DFT results

Bi$_3$Se$_4$ (R$\bar{3}$m), neutral nitrogen interstitial defect (N$_\text{i}$), 28-atom simulation cell
functional: r²SCAN+D3(BJ)
density of states within about 0.4 eV of the Fermi energy: 0.264 states/eV per atom

GaAl3As4 (P2/m), neutral Al vacancy (site 1 of 3), 32-atom cell
functional: PBE
density of states within about 0.4 eV of the Fermi energy: 0.432 states/eV per atom

IrCoAl$_2$ (P4/mmm), gold substitutional on cobalt (Au$_\text{Co}$), doped with 25% gold
functional: r2SCAN
density of states within about 0.4 eV of the Fermi energy: 0.220 states/eV per atom
electron spin polarization in an energy window around E$_F$: 34.96 %
net spin magnetisation per cell: 2.902 μ_B
maximum spin magnetic moment on a single atom: 1.180 μ_B

diplatinum silicide (I4/mmm)
functional: PBE
density of states within about 0.4 eV of the Fermi energy: 0.275 states/eV per atom

Ge$_3$Si$_2$C (Cm), arsenic substitutional on germanium (As$_\text{Ge}$) (next to 1 C), 1 out of 18
functional: PBEsol
density of states within about 0.4 eV of the Fermi energy: 0.127 states/eV per atom

titanium monosilicide (Cmmm), germanium substitutional on silicon (Ge$_\text{Si}$), doped with 25% germanium
functional: LDA+SOC
density of states within about 0.4 eV of the Fermi energy: 0.618 states/eV per atom

CsMn$_2$P$_2$ (I4/mmm), neutral vacancy on the manganese sublattice (V$_\text{Mn}$), 25-atom simulation cell
functional: LDA
density of states within about 0.4 eV of the Fermi energy: 0.776 states/eV per atom
electron spin polarization in an energy window around E$_F$: -38.84 %
net spin magnetisation per cell: 13.73 μ_B
maximum spin magnetic moment on a single atom: 1.566 μ_B

beta-titanium trichloride, zirconium substitutional on titanium (Zr$_\text{Ti}$), doped with 16.7% zirconium
functional: LDA
remark: doubtful
density of states within about 0.4 eV of the Fermi energy: 0.464 states/eV per atom